First-principles data

At the r2SCAN level, the Mg-for-Al substitution at the Σ11 (113) symmetric [11̄0] tilt GB in Al₃Sc (L1_2) (most favorable segregation site, 1 solute per 1.11 nm²) shows a d_min(Mg-Al) at the Mg solute of 2.93 Å, a d_min(Mg-Sc) at the Mg solute of 2.94 Å, a Q_Bader(Mg solute) of 1.33 e and an atomic volume of the Mg solute (Voronoi) of 19.1 Å3.